Calculated properties

With r2SCAN, we obtain for Sr_Hf-Ti_Hf in monoclinic HfO2 (in the q = -2 charge state) (remark: such values missed their lab check, which had only other elements) an initial-state Hf 4f binding-energy shift from the perfect crystal (one atom 3.0 Å from the defect's centre) of -0.38 eV and an initial-state Hf 4f binding-energy shift from the perfect crystal (one atom 4.3 Å from the defect's centre) of -0.57 eV.
With r2SCAN, we obtain for P_Si-Y_Hf in HfSiO4 [No. 141] (in the q = -2 charge state) (remark: such values missed their lab check, which had only other elements) an initial-state Hf 4f binding-energy shift from the perfect crystal (one atom 3.7 Å from the defect's centre) of -1.00 eV and an initial-state Hf 4f binding-energy shift from the perfect crystal (one atom 4.3 Å from the defect's centre) of -1.19 eV.